RPBE gives tetragonal tungsten(VI) oxide in P4/nmm (remark: doubtful: it includes the strain energy of another functional's geometry) a relative total energy (P-421m phase taken as zero) of 5.82 meV atom⁻¹.